First-principles data

| formula | symmetry | system | functional | remark | result |
|---|---|---|---|---|---|
| Sc2Zn16Ge(21-31) slab | R3m | - | DFT-r2SCAN | - | surface energy 1.1 J/m2 |
| NiAs-type AuSn(11-22) slab | - | - | RPBE | - | surface energy 0.4 J/m2 |
| Au2CdBi | P-6m2 | - | DFT-r2SCAN | - | bulk modulus 86 GPa |
| SiPN3 | Cc | - | DFT-HSE06 | - | computed least direct gap 5.91 eV |
| Fe3GaSi2 | P6/mmm | - | DFT-PBEsol | - | net moment 0.0 μB/atom |
| In7Ga24VN32 | P-43m | - | DFT-r2SCAN | the magnetic order is undecided | net moment 0.0 μB/atom |
| HgZn2Se3(010) slab | Cc | - | learned potential, on a structure that it relaxed and DFT didn't | - | adsorption energy of O by a learned potential, on a structure that it relaxed and DFT didn't 2.20 eV; adsorption energy of S by a learned potential, on a structure that it relaxed and DFT didn't 0.78 eV; adsorption energy of O less that of S by a learned potential, on a structure that it relaxed and DFT didn't 1.427 eV |
| Zr3GeO | Cmcm | - | DFT-r2SCAN | - | density 7.17 g/cm³; energy above competing phases 27 meV/atom; cohesive energy 6.38 eV/atom; states at Fermi level 0.35 per eV per atom |
| Y7Te2 | Pnma | - | r2SCAN+rVV10 | - | bulk modulus 51 GPa |
| HgSn(BO3)2 | R-3 | - | r2SCAN+rVV10 | - | shear modulus 43 GPa; Young's modulus 118 GPa |
| Th2Ir2Si | C2/c | - | DFT-r2SCAN | - | net moment 0.0 μB/atom |
| Ba2HfS4 | I4/mmm | - | DFT-HSE06 | - | computed least direct gap 1.79 eV; computed band gap with spin-orbit coupling 1.63 eV |
| CuIn2Se3I | Cm | - | the study of doping limits (r2SCAN, against HSE06's band edges) | - | n-type doping limit below the conduction-band bottom 0.01 eV; p-type doping limit above the valence-band top -0.02 eV |
| rock salt InP | - | nitrogen at an interstitial site | DFT-r2SCAN | - | volume that one added N atom takes up 10.8 Å³; change of the cell's net moment with one N atom added 0.00 μB |
| GeI2Cl | C2/m | (111) surface | r2SCAN+rVV10 | - | surface energy 0.1 J/m2 |
| CdInSbTe | R3m | - | DFT-r2SCAN | - | electronic permittivity by r2SCAN 10.96 |